Au4Cr [I4/m, tetragonal] by DFT (r2SCAN) => N(E_F) 0.25 per eV per atom